First-principles data

Calculations on C substituting for Si at the coincidence interface of C54 TiSi2(001) with Ta-terminated WC-type TaN(0001) (one solute atom per 1.38 nm², matched at 7:19 surface cells, rotated by 4.2°, TaN strained by -1.2% and -1.8%, with a the shortest axis and c the longest) with r²SCAN (remark: not checked against measurements; an idealized interface, with no sites tried inside the TaN; the host has moments that may be an artifact; a lower, rearranged form on a fracture surface isn't counted; may depend strongly on the coverage; the conductor would break within itself first) yield a free-surface segregation energy from its most stable form, off the lattice sites beside an empty Si site, in bulk TiSi2 (negative if bound) (solute on the TiSi2 fracture surface) of -2.42 eV.